We ran r2SCAN on the Σ15 (5-12)[11-2] symmetric tilt grain boundary in diamond-cubic Ge (remark: may depend on the cell's size) and found that its nearest-neighbor Ge-Ge distance is 2.37 angstrom.